At the r²SCAN level, TaV5 (Cmmm) shows a crystallographic density D$_x$ of 8.551 g/cm³, an average nearest-neighbor distance ⟨d$_{NN}$⟩ of 2.582 Å, a cell parameter a of 4.338 Å, a cell length b of 9.184 Å, a c of 4.246 Å and a ⟨d⟩ from the V site to its 8 NNs of 2.630 Å.
At the PET-OMat-S (machine-learned potential) level, CaMoSe4 (I4_1/a, tetragonal) (at the lattice parameters of SrMoSe4) shows a lowest optical-branch frequency at the BZ center (negative for an imaginary mode) of 24.91 cm⁻¹.
According to MACE-MPA-0 (machine-learned potential), MgRuSi$_2$O$_6$ (#12) (remark: without LO-TO splitting) has a highest-frequency Γ mode without LO–TO splitting of 959 cm⁻¹.
According to GGA-PBEsol, SrB$_2$Se$_4$ (#66) has an average electron effective mass of 0.51 m₀.
At the GGA-PBEsol level, MgHg$_5$Se$_2$Te$_4$ (#8) (at 2 GPa) (remark: without LO-TO splitting) shows a highest-frequency Γ mode without LO–TO splitting of 284 cm⁻¹.
At the LC-ωPBE level, Mg3ZnO4 (Pmm2) (at 16 GPa) shows a calculated band gap E$_g$ of 9.11 eV.
At the GGA-PBEsol level, MgZrIrIn (#216) (+3% biaxial strain in the (001) plane, other dimensions held) shows an E(ε) − E(0) of 25.88 meV atom⁻¹ and a mean in-plane stress σ$_∥$ (positive = tensile) of 7.635 GPa.
According to GGA-PBEsol, ScZrRuPt (F-43m) has a lowest optical-branch frequency at the BZ center (negative for an imaginary mode) of 111.8 cm⁻¹.
According to GGA-PBEsol, Pt$_2$LiB (#164) has a lowest optical-branch frequency at the BZ center (negative for an imaginary mode) of 78.11 cm⁻¹.
According to GGA-PBEsol, Mo$_2$CoPt$_5$ (#38) has a V/N of 14.5 Å^3/atom.
According to r²SCAN, ordered Sc$_{0.25}$Ga$_{0.5}$Al$_{0.25}$N (#10) has a crystallographic density D$_x$ of 5.734 g/cm³, an average nearest-neighbor distance ⟨d$_{NN}$⟩ of 2.095 Å, a cell parameter a of 5.176 Å, a cell length b of 3.034 Å, a c of 5.222 Å and an angle between the a and c axes of the conventional cell of 109.3 °.
According to r²SCAN, Mg$_3$InGaO$_6$ (#160) has a cell parameter a of 3.319 Å, a c of 40.59 Å, a crystallographic density D$_x$ of 4.545 g/cm³ and an average nearest-neighbor distance ⟨d$_{NN}$⟩ of 1.969 Å.